{"formula": "reaction Ir(EtCp)(cod)* + O* → Ir(EtCp)* + cyclo[CH(O)CH2CH2CHCHCH2CH2CH]* on Ir(111) precovered with 5.0 O per nm²", "case": "1.61 nm² cell, cod: 1,5-cyclooctadiene", "xc": "r2SCAN+rVV10//rev-vdW-DF2", "remark": "the same calculation in rev-vdW-DF2 missed its lab check on clean surfaces' barriers; the clean surface's value is doubtful; DFT didn't follow the whole path; the clean surface's cell may differ in width; it binds differently on the clean surface", "ΔΔE_TS (covered − clean, each vs. gas phase) [eV]": 2.22}